Calculated properties

crystal & space group & functional & remark & bulk modulus B [GPa] \\
\hline
SnPbMg2SeTe3 & Pm & PBEsol & - & 35 \\
HgMg$_3$SeTe$_3$ & Amm2, no. 38 & MACE-MPA-0 (machine-learned potential) & - & 37 \\
InGa$_2$Al$_2$N$_5$ & R3m, no. 160 & PBEsol & - & 178 \\
KNaZn$_2$P$_2$ & P$\bar{3}$m1, no. 164 & SOGGA & - & 44 \\
MoRuNi2 & Pmm2 & PBEsol & - & 276 \\
Hf$_2$InN & R3m, no. 160 & PET-OMAD-S (machine-learned potential) & - & 140 \\
GeBiTe$_3$ & R$\bar{3}$, no. 148 & PET-OMat-S+D3(BJ) (machine-learned potential) & - & 25 \\
TaSi$_3$C$_4$ & R3m, no. 160 & PET-OMAD-S (machine-learned potential) & doubtful: the cell is unstable against strain in DFT & 207 \\
TaNb$_3$Ga$_2$B$_2$ & Cm, no. 8 & PET-OMat-S (machine-learned potential) & - & 155 \\
Pb3SnO6 & R-3 & MACE-MPA-0 (machine-learned potential) & - & 93 \\
H$_2$InBr$_5$ & P1, no. 1 & PET-OMat-S+D3(BJ) (machine-learned potential) & - & 7 \\
Ta2W2CN3 & Pm & MACE-MPA-0 (machine-learned potential) & - & 359 \\